FMgS (space group C2/m) / HSE06 / calculated band gap: 1.45 eV
Co2Si3W (space group P-4m2) / HSE06 / calculated band gap: 0.61 eV
magnesium germanium diphosphide (space group I-42d) / GAM / calculated band gap: 1.85 eV [experimental value: MgGeP2 (sphalerite, F-43m): band gap 2.0 eV]
AuTa (space group Cmcm), on the lattice of TaPt / HSE12s / calculated band gap: 0.00 eV
AlIn3Si2S2 (space group C2) / QSGW / calculated band gap: 1.83 eV
Ge2O6Sn (space group Ima2), on the lattice of SnSi2O6 / MS0 / calculated band gap: 3.01 eV
AlSiS (space group R-3m) / HLE17 / calculated band gap: 1.88 eV
CaN4SrTi2 (space group P4mm) / DSH / calculated band gap: 2.23 eV
TiW2N3 (space group P63mc), on the lattice of TiNb2N3 / HSE12+SOC / calculated band gap: 0.00 eV
cubic dimagnesium silicide, +2.4% uniaxial strain along [001] / WC (remark: doubtful: the gap is so narrow that the bands may be crossed or inverted) / calculated band gap: 0.06 eV [experimental value: unstrained Mg2Si (Fm-3m): band gap 0.78 eV (0 K)]
CdTe3Zn2 (space group Cmc21) / SOGGA11-X / calculated band gap: 3.51 eV
Ga4S3Se (space group Cm) / LDA / calculated band gap: 1.18 eV
Cd2HgMgSeTe3 (space group Cm) / GW (G0W0@r2SCAN) / calculated band gap: 1.37 eV
V3Ni2 (space group I4/mmm) / HSE06 / calculated band gap: 0.00 eV
Br6NiRa (space group R-3m) / HSE06 (remark: doubtful) / calculated band gap: 0.71 eV
AuCs2F6Li (space group I4/mmm), +6.75% shear strain between [110] and [001] / r2SCAN (remark: doubtful: two programs disagree under PBEsol) / calculated band gap: 2.21 eV
AsGaIn3Sb3 (space group R3m), on the lattice of In3GaPSb3 / PBEsol / calculated band gap: 0.00 eV
AgAuCa6Ga4 (space group I4/mmm) / PBEsol / calculated band gap: 0.00 eV
BrNaO6Ra2 (space group Fm-3m), -0.5% biaxial strain in the (001) plane / HSE06 / calculated band gap: 2.85 eV
Cu3Au-type MnNi3, +2% uniaxial strain along [110], other dimensions held / HSE12s / calculated band gap: 0.00 eV [experimental value: unstrained MnNi3 (ordered fcc, Pm-3m): band gap 0 eV (metallic, no gap)]
Al6NbRh4Ta (space group I4/mmm) / LDA / calculated band gap: 0.00 eV
AlCl6In (space group C2) / HSE06+D3 / calculated band gap: 5.31 eV
AlAs2Ga2P (space group P3m1), +1.5% biaxial strain in the (0001) plane, other dimensions held / RS-DDH / calculated band gap: 1.50 eV
InLa (space group Cmcm) / LDA / calculated band gap: 0.00 eV